First-principles data

Task: estimate the r²SCAN+rVV10 result for the band of the symmetric Mo-C stretch of CH3 bonded to three Mo (one mode per cell) at the reacting site after the step Pt(MeCp)Me3 → Pt(MeCp)Me2* + Me* on Mo(110) (clean) (lateral cell size 1.1 nm²) (remark: not checked against measurements; other bonds also changed, which the equation doesn't show; the product may have lower forms).
Answer: IR intensity per cell with the field normal to the surface 0.4 km/mol

Task: estimate the ωB97M-V//r²SCAN+rVV10 result for the reaction Cu(py)* + pyridine(g) → Cu(py)2* (py = pyridine) at a top Cu atom (originally bonded to 3 Cl) on CuCl(110) slab (lateral cell area of 1.60 nm²) (remark: not checked against measurements; the whole slab distorted, so it may not be the real surface).
Answer: reaction energy of ligand uptake -0.63 eV

Q: What does harmonic transition-state theory on r²SCAN+rVV10//rev-vdW-DF2 give for the splitting of surface-bound SiH2I2 into adsorbed SiHI2 and one hydrogen adatom on the silicon-terminated (110) face of Mo3Si precovered with 7.4 bromine atoms per square nanometer (simulation cell of 1.35 nm² in the surface plane) (remark: the same calculation in rev-vdW-DF2 missed its lab check on clean surfaces' barriers; the layer rearranges into a higher form than its reference, and a lower one may exist; any barrier to entering the layer is left out; only an estimate, as no saddle converged)?
A: The log10 of the reactive sticking coefficient at 300 °C, neglecting site blocking by the layer is -8.7.

Q: What does r2SCAN meta-GGA give for GaAlAs2 (P-4m2) with a substitutional O concentration of 3.4×10²⁰/cm³ (1.56% of As lattice sites) (ordered alloy, periodic array of neutral dopants, at the undoped r2SCAN lattice, site symmetry mm2, no spin-orbit coupling) (remark: not checked against measurements; another form is close in energy, and other methods may prefer it)?
A: The Ec(Γ) − E_CBM in the undoped host is 0.074 eV, the doping-induced shift of the Γ valley relative to the conduction band edge is 0.026 eV, the energy of the conduction-band valley on the Γ→M line at 0.94 of its length relative to the CB minimum, undoped host is 0.304 eV and the change on doping in the energy of the conduction valley at 0.94 of the way from Γ to M relative to the band edge is 0.009 eV.